Simulation summary

- BaOHCl (No. 62), n-type carriers: HSE06 + spin-orbit coupling peak τ-scaled power factor σS²/τ at 300 K under the constraint abs(S) ≥ 100 μV K⁻¹ 3.1 ×10¹⁰ W/(m K² s), peak τ-scaled power factor σS²/τ at 600 K under the constraint abs(S) ≥ 100 μV K⁻¹ 11 ×10¹⁰ W/(m K² s)
- TiSr6O8 (No. 225), n-type carriers: HSE06 + spin-orbit coupling peak thermoelectric power factor per relaxation time at 300 K 12 ×10¹⁰ W/(m K² s), peak thermoelectric power factor per relaxation time at 600 K 32 ×10¹⁰ W/(m K² s), peak thermoelectric power factor per relaxation time at 900 K 45 ×10¹⁰ W/(m K² s)
- BeS (P63mc), electrons: r2SCAN + spin-orbit coupling peak thermoelectric power factor per relaxation time at 300 K 8.7 ×10¹⁰ W/(m K² s), peak thermoelectric power factor per relaxation time at 600 K 19 ×10¹⁰ W/(m K² s), peak thermoelectric power factor per relaxation time at 900 K 29 ×10¹⁰ W/(m K² s)
- Ag2HfP2O8 (No. 147), p-type conduction: r2SCAN + spin-orbit coupling (remark: The holes are so heavy that they may hop rather than move in bands, which the calculation assumes) peak thermoelectric power factor per relaxation time at 300 K 13 ×10¹⁰ W/(m K² s), peak thermoelectric power factor per relaxation time at 600 K 11 ×10¹⁰ W/(m K² s), peak thermoelectric power factor per relaxation time at 900 K 8.6 ×10¹⁰ W/(m K² s)